| compound | space group | functional | E_f [eV per atom] |
|---|---|---|---|
| orthorhombic NiMn2Cl6 | Pnnm | r²SCAN+U | -1.40 |